First-principles data

polar orthorhombic (Pca21) ZrO2 with Be on 3.12% of the cation sites and compensating vacancies on 1.56% of the O sites, (001) film, ε_xx = ε_yy = -2%, single SQS cell (Zr31BeO63) by r²SCAN+rVV10 → ⟨Z*⟩ of Be 2.02 e, ⟨Z*⟩ of Zr 5.37 e, ⟨Z*⟩ of O -2.67 e
In-Ga-Zn oxide (amorphous, 1:3:2 metal atomic ratio), O atom (bonded to 2 Ga and 1 Zn; 3.63 Å from the defect) at an O vacancy holding two H (charge +2; as one H on metal and a hydroxyl; the missing O was bonded to 2 In and 1 Ga; nearest metals Ga at 1.9 Å, In at 2.1 Å, In at 2.2 Å, Ga at 3.2 Å and Ga at 3.2 Å) by HSE06 on r²SCAN geometries (remark: such values missed their lab check; a learned potential made the glass) → C_Q(¹⁷O) 4.23 MHz
a free-standing (111) film of 5 cation layers cut from monoclinic (P21/c) Hf0.5Zr0.5O2, Hf and Zr in alternate planes, 2×1 cell, bare by r²SCAN+rVV10 (remark: not checked against measurements) → cation-plane spacing d(1–2), numbered from the outermost plane, mean of top and bottom 2.818 Å, cation-plane spacing d(2–3), numbered from the outermost plane, mean of top and bottom 2.830 Å
Al [Fm-3m], uniaxial tension along [111] superimposed on a constant hydrostatic pressure of 4 GPa, other stress components relaxed, stress and strain relative to the hydrostatic state by r2SCAN meta-GGA → lowest normal-mode frequency of a small supercell at tensile strain ε = 12.5% (centre-of-mass translations omitted, negative for an unstable mode) 2.48 THz, lowest normal-mode frequency of a small supercell at tensile strain ε = 15% (centre-of-mass translations omitted, negative for an unstable mode) 1.62 THz
N on O's site in amorphous In-Zn oxide (In:Zn = 1:2), at an O site originally bonded to Zn at 2.02 Å, Zn at 2.04 Å, In at 2.09 Å, In at 2.16 Å by r2SCAN meta-GGA (remark: a learned potential made the glass; not checked against measurements, and a related check on crystals missed; a single hole may be bound too weakly; one site in one model; in a larger cell the conduction band may take its electrons) → U_eff 0.06 eV
hexagonal La2O3, Zr substituting for La, spin-polarized, total moment 0 μB at charge state +1 and 1 μB at charge state 0, not the lowest-energy structure but a metastable one at charge state +1 by HISS (remark: from an extrapolated curve; such barriers missed their lab check, and real ones can be far lower) → classical electron-capture energy barrier from the crossing of the configuration-coordinate curves, initial charge +1 0.08 eV, non-radiative electron-capture barrier by Marcus theory, starting from charge state +1 0.09 eV
hydroxylated monoclinic HfO2(-111), with 2.3 terminal OH and 2.3 bridging OH per nm², O atom (bonded to C, and to Hf of the surface) of intact adsorbed HCOOH, coverage 0.76 per nm² by r²SCAN on r²SCAN+rVV10 geometries (remark: at best metastable, as a reacted form is lower) → ground-state partial charge on O from Bader analysis -1.26 e, Bader charge on core-ionised O, counting the hole's positive charge -0.72 e, adsorbate Bader electron gain in the core-hole state (overstates charge transfer) 0.21
electron-impact polar dissociation of Te(OH) gas to OH⁻ + Te⁺ by CCSD(T)//ωB97X-D3(BJ) (remark: not checked against measurements) → thermodynamic energy threshold E_thr at 0 K 9.68 eV